Calculated properties

According to DFT-r2SCAN, tetragonal Cu$_3$MoO$_3$ [I4/mmm] has a formation energy of -1.0 eV/atom. At the DFT-r2SCAN level, tetragonal FeCoCu$_2$Be$_3$ [I4mm] shows a formation energy of -0.1 eV/atom. At the r2SCAN+rVV10 level, monoclinic ScSnSbS$_5$ [C2/m] shows a formation energy of -0.9 eV/atom. According to DFT-r2SCAN, triclinic Ta$_3$Ni$_2$Ga [P$\bar{1}$] has a formation energy of -0.3 eV/atom. At the r2SCAN+U+rVV10 level, CrSnF7 [C2221] shows a formation energy of -2.8 eV/atom. At the DFT-r2SCAN level, orthorhombic Li$_3$MgFe$_4$As$_4$ [Pmm2] shows a formation energy of -0.5 eV/atom. According to DFT-r2SCAN, triclinic Cu$_2$RuO$_3$ [P$\bar{1}$] has a formation energy of -0.8 eV/atom. At the r2SCAN+rVV10 level, hexagonal Nb$_4$P$_3$N [P6$_3$/mmc] shows a formation energy of -1.1 eV/atom. According to DFT-r2SCAN, orthorhombic Ni$_2$Cu [Immm] has a formation energy of 0.1 eV/atom. At the r2SCAN+U level, CuCoF3 [R-3c] shows a formation energy of -1.8 eV/atom. According to DFT-r2SCAN, orthorhombic Cs$_3$SI [Cmcm] has a formation energy of -1.4 eV/atom. According to DFT-r2SCAN, orthorhombic BaInAlSi [Ibca] has a formation energy of -0.4 eV/atom. At the r2SCAN+rVV10 level, Au4Cd3Si [I4/mmm] shows a formation energy of 0.0 eV/atom. At the DFT-r2SCAN level, cubic Nb$_3$Mo$_2$C [P4$_1$32] shows a formation energy of -0.1 eV/atom. At the DFT-r2SCAN level, orthorhombic LaSc$_2$Ge$_3$ [Cmcm] shows a formation energy of -0.8 eV/atom. According to r2SCAN+rVV10, tetragonal Ga$_2$SiTe$_5$ [P4$_2$/m] has a formation energy of -0.2 eV/atom. According to r2SCAN+rVV10, CuTaWO7 [P21] has a formation energy of -2.1 eV/atom. According to DFT-r2SCAN, tetragonal CoZn [P4/mmm] has a formation energy of 0.0 eV/atom. According to r2SCAN+rVV10, monoclinic SnOS [Pm] has a formation energy of -1.1 eV/atom. At the DFT-r2SCAN level, orthorhombic Li$_2$PtO$_2$ [Immm] shows a formation energy of -1.5 eV/atom. At the DFT-r2SCAN level, Mg5Se3S2 [R-3m] shows a formation energy of -1.5 eV/atom. At the DFT-r2SCAN level, cubic Zn$_2$Co$_3$ReAsS$_7$ [P$\bar{4}$3m] shows a formation energy of -0.6 eV/atom. According to DFT-r2SCAN, orthorhombic BaSrIn$_2$Se$_5$ [Cmcm] has a formation energy of -1.4 eV/atom. According to DFT-r2SCAN, orthorhombic BeGa$_2$SiN$_4$ [Pmn2$_1$] has a formation energy of -1.0 eV/atom.